Calculations on ordered Al0.75In0.25N (space group Pm-3m) with GGA-PBEsol yield a formation energy referenced to the Fm-3m phases of AlN and InN of 245.9 meV per atom.
Calculations on ordered Al0.25In0.75N (space group Pm-3m) with MACE-MPA-0 (machine-learned potential) (remark: doubtful: the cell and its end members may not have kept one structure) yield a formation energy referenced to the Fm-3m phases of AlN and InN of 173.8 meV per atom.